First-principles data

Formula, Functional, Remark, Result
tetragonal CuBSe2(103)/orthorhombic FeP2(010) interface, r2SCAN+rVV10, -, ideal work of separation 1.21 J m⁻²; smallest cross-interface atomic separation 1.93 Å; interfacial dipole energy 0.13 eV
tetragonal BaTiO3(100)/tetragonal GeO2(100) interface, r2SCAN+rVV10, -, ideal work of separation 1.18 J m⁻²; smallest cross-interface atomic separation 1.81 Å; interfacial dipole energy -1.30 eV
cubic LaAlO3(110)/tetragonal Cu2CdSnS4(001) interface, r2SCAN+rVV10, -, ideal work of separation 0.62 J m⁻²; smallest cross-interface atomic separation 2.02 Å; interfacial dipole energy -0.80 eV
body-centered tetragonal In(110)/tetragonal Sr3SiO5(101) interface, r2SCAN+rVV10, this method failed a lab check: work of separation, ideal work of separation 0.87 J m⁻²
Pd(111) on TiSi(210) (FeB structure), r2SCAN+rVV10, this method failed its lab check, "ideal work of separation 4.13 J m⁻²; effective work of adhesion min(W_sep, 2γ_metal) 3.78 J m⁻²; wetting angle θ 0 degrees"
tetragonal MoO2(100)/monoclinic Y2Si2O7(110) interface, r2SCAN+rVV10, this method failed a lab check: work of separation, ideal work of separation 1.06 J m⁻²
marcasite-type NiSb2(101)/cubic VN(100) interface, r2SCAN+rVV10, -, ideal work of separation 1.07 J m⁻²; smallest cross-interface atomic separation 2.78 Å; work function difference (NiSb2 minus VN) 0.91 eV
hexagonal ZrNi3(0001)/TiO2(101) [P42/mnm] interface, r2SCAN+rVV10, this method failed a lab check: work of separation, ideal work of separation 2.12 J m⁻²